Simulation summary

DD-PBE0 on HSE06 geometries run on alpha-quartz SiO2 (space group P3221), complex formed by F replacing O and the Si vacancy, charge 0, spin 1/2, about C1 symmetry, nucleus: O with 1 O at 1.45 Å and 1 Si at 1.69 Å, 2.81 Å from the atom with the most spin finished: ¹⁷O A_iso = -6.41 MHz, ¹⁷O anisotropic HFCC A_aniso (A∥ = A_iso + 2A_aniso) = -1.62 MHz, ¹⁷O quadrupole coupling constant = -20.0 MHz, Voronoi spin population of the atom = 0.008 electrons
DD-PBE0 on HSE06 geometries run on alpha-Al2O3, Si replacing Al, charge 0, spin 1/2, about C3 symmetry, nucleus: O with 1 Si at 1.73 Å and 3 Al at 1.88 to 2.10 Å, 1.73 Å from the atom with the most spin, mean of 3 alike (remark: this charge is never the stable one) finished: ¹⁷O A_iso = -91.9 MHz, ¹⁷O anisotropic HFCC A_aniso (A∥ = A_iso + 2A_aniso) = -7.68 MHz, Voronoi spin population of the atom = 0.050 electrons
DD-PBE0 on HSE06 geometries run on o-HfO2 (space group Pca21), complex formed by C replacing O and the O vacancy, charge -1, spin 1/2, on the O site with 3 Hf at a mean 2.10 Å and the O site with 4 Hf at a mean 2.18 Å, about C1 symmetry, nucleus: O with 3 Hf at 2.06 to 2.16 Å, 2.09 Å from the atom with the most spin (remark: this charge is never the stable one; the electron may be partly the host's own) finished: ¹⁷O A_iso = -10.0 MHz, ¹⁷O anisotropic HFCC A_aniso (A∥ = A_iso + 2A_aniso) = -2.79 MHz, ¹⁷O quadrupole coupling constant = 1.28 MHz, Voronoi spin population of the atom = 0.043 electrons